Calculated properties

Crystal & Symmetry & Theory & Remark & Energy of mixing ΔE_mix (reference states: BaZn₂Bi₂ and BaZn₂P₂, both in space group I4/mmm) [meV atom⁻¹] \\
\hline
BiZn₂BaP & #22 & r2SCAN+SOC & doubtful: it includes the strain energy of another functional's geometry & 78.20 \\